Formula  Space group  Case  experiment  Functional  Remark  Result
ScNbSi  Pnma  -  -  DFT (r2SCAN)  -  volume 18.3 A^3/atom
O6Ta2Ti  C2/m, monoclinic  -  -  DFT (r2SCAN)  -  crystal density 8.19 g/cm3; energy relative to competing phases 30 meV atom⁻¹; cohesion energy 7.19 eV per atom; DOS at the Fermi level 0.23 per eV per atom
2H-NbSe2  -  -  -  r2SCAN+rVV10  the magnetic order is undecided  maximum magnetic moment on an individual atom 0.54 Bohr magnetons; μ0M 0.15 T; absolute spin polarisation at the Fermi level 56 %; E(lowest non-FM order) − E(FM) 2 meV per magnetic atom
Ca3CdO4  Cmmm, orthorhombic  -  -  hybrid DFT (HSE06)  -  calculated band gap 4.19 eV
BaO11Ta2V2  R-3m, rhombohedral  -  -  r2SCAN+U  -  formation enthalpy -2.96 eV per atom
RhSb2Ti5(100) surface  I4/mcm, tetragonal  -  -  DFT (r2SCAN)  -  surface energy 1.31 J/m2
LiCaBi  F-43m  -  -  hybrid DFT (HSE06)  -  calculated band gap 1.94 eV
Al5Co6Si  Cmmm, orthorhombic  -  -  DFT (r2SCAN)  -  crystal density 6.39 g/cm3; energy relative to competing phases -7 meV atom⁻¹; cohesion energy 4.79 eV per atom; DOS at the Fermi level 0.23 per eV per atom
Au2InRh  P4/mmm, tetragonal  -  -  DFT (r2SCAN)  -  formation enthalpy -0.24 eV per atom
Ni3Ti7(21-31) surface  P63mc, hexagonal  non-spin-polarized  -  DFT (r2SCAN)  -  surface energy 2.09 J/m2
CoP2Sc3  Pnma, orthorhombic  -  -  DFT (r2SCAN)  -  bulk modulus B 116 GPa
AsCl3(001) surface  P212121, orthorhombic  -  -  r2SCAN+rVV10  -  valence band maximum below the vacuum level 7.59 eV
ScVO3  Pnma  -  -  hybrid DFT (HSE06)  -  calculated band gap 2.71 eV
TlSe-type GaInSe2(110) surface  I4/mcm, tetragonal  -  -  r2SCAN+rVV10  -  surface energy 0.26 J/m2
Cd2CuGaTe4  I-42m, tetragonal  -  -  r2SCAN+rVV10  -  net magnetic moment μ 0.00 μB/atom
CaZn2  P63/mmc, hexagonal  -  -  DFT (PBEsol)  -  bulk modulus B 55 GPa
Zn3Ga2Te6  C2  -  -  DFT (r2SCAN)  -  formation enthalpy -0.49 eV per atom
Al2MnTe4  I-42m, tetragonal  -  -  r2SCAN+rVV10  -  net magnetic moment μ 0.00 μB/atom
alpha-GeSe  Pnma  (201) surface  -  r2SCAN+rVV10  -  surface energy 0.34 J/m2
CuO8W2Zn  P1, triclinic  -  -  r2SCAN+U  -  shear modulus G 54 GPa; E-modulus 141 GPa
inverse spinel CoFe2O4  Imma, orthorhombic  -  -  r2SCAN+U  -  shear modulus G 72 GPa; E-modulus 192 GPa
hexagonal Pt3U  -  non-spin-polarized  Pt3U (hexagonal, P63/mmc): density = 19.4 g/cm³  DFT (r2SCAN)  -  crystal density 19.44 g/cm3; cohesion energy 6.38 eV per atom; DOS at the Fermi level 1.701 per eV per atom
BaO3V  Pm-3m, cubic  -  -  DFT (r2SCAN)  -  crystal density 6.44 g/cm3; energy relative to competing phases 79 meV atom⁻¹; cohesion energy 6.00 eV per atom; DOS at the Fermi level 0.30 per eV per atom
Ag3F5  P21/m  -  -  TASK  -  calculated band gap 0.53 eV
normal spinel Fe2O4Zn  -  -  ordered moment = 4 μB (spinel, for Fe, extrapolated to 0 K); Fe2O4Zn (spinel, Fd-3m): saturation magnetisation = 0.276 T (film, nanostructure, sputtered, annealed 300 C in air, nanocrystalline, cation-disordered, field in plane)  hybrid DFT (HSE06)  -  maximum magnetic moment on an individual atom 4.06 Bohr magnetons; μ0M 1.55 T
Ca4O19P6  P-1, triclinic  -  -  diffusion Monte Carlo on cohesion (with LDA's fixed nodes)  -  DMC cohesive energy 5.65 eV per atom
Ho5O12Re2  C2/m, monoclinic  -  -  DFT (r2SCAN)  4f moments left out; the magnetic order is undecided  maximum magnetic moment on an individual atom 0.23 Bohr magnetons; μ0M 0.05 T; E(lowest non-FM order) − E(FM) -3.6 meV per magnetic atom
Ca2GeO4  P-3m1, trigonal  -  -  hybrid DFT (HSE06)  -  calculated band gap 4.94 eV
CrB-type BNi  -  -  -  DFT (r2SCAN)  -  bulk modulus B 278 GPa
Mn3V2O8  Cmce  -  -  r2SCAN+U  -  formation enthalpy -2.30 eV per atom
Cs2Pt3Se4  Fmmm, orthorhombic  -  -  HSE06, with r2SCAN's spin-orbit correction  -  calculated energy gap of the cell's light-absorbing material 2.24 eV
CuHf3O  Cmcm, orthorhombic  -  -  DFT (r2SCAN)  -  formation enthalpy -1.21 eV per atom